[r2SCAN molecular dynamics] clean Al(110), recoil ejection of Al from the surface, topmost Al, 7-fold coordinated to Al atoms of the surface, recoiling along the outward normal with an initial 4.102 eV, lateral cell area 0.90 nm², 0 K, single MD trajectory: mag. moment on the Al (atomic spheres, 9.73 fs) = 0.00 μ_B, mag. moment on the Al (atomic spheres, 20.57 fs) = 0.00 μ_B, mag. moment on the Al (atomic spheres, 30.44 fs) = 0.00 μ_B, mag. moment on the Al (atomic spheres, 43.45 fs) = 0.00 μ_B, mag. moment on the Al (atomic spheres, 58.16 fs) = 0.00 μ_B, mag. moment on the Al (atomic spheres, 72.36 fs) = 0.00 μ_B
[r2SCAN molecular dynamics] pristine NiAl(110), recoil ejection of Al from the surface, kick along the outward normal to the Al atom, which has 6 Al-Ni and 4 Al-Al bonds to the surface and is outermost, 0.92 nm² cell at 0 K, one trajectory after a recoil of 6.623 eV: mag. moment on the Al (atomic spheres, 7.91 fs) = 0.00 μ_B, mag. moment on the Al (atomic spheres, 16.28 fs) = 0.00 μ_B, mag. moment on the Al (atomic spheres, 23.92 fs) = 0.00 μ_B, mag. moment on the Al (atomic spheres, 34.25 fs) = 0.00 μ_B, mag. moment on the Al (atomic spheres, 46.12 fs) = 0.00 μ_B, mag. moment on the Al (atomic spheres, 57.36 fs) = 0.00 μ_B
[r2SCAN molecular dynamics] pristine AlN(10-10), recoil ejection of Al from the surface, one trajectory with 13.92 eV imparted along the outward normal to Al lying 0.21 Å below the uppermost atom and held to the surface by 3 Al-N bonds, 0.93 nm² surface cell at 0 K: mag. moment on the Al (atomic spheres, 5.49 fs) = 0.00 μ_B, mag. moment on the Al (atomic spheres, 11.51 fs) = 0.19 μ_B, mag. moment on the Al (atomic spheres, 17.22 fs) = 0.21 μ_B, mag. moment on the Al (atomic spheres, 25.21 fs) = 0.01 μ_B, mag. moment on the Al (atomic spheres, 34.24 fs) = 0.01 μ_B, mag. moment on the Al (atomic spheres, 42.66 fs) = 0.01 μ_B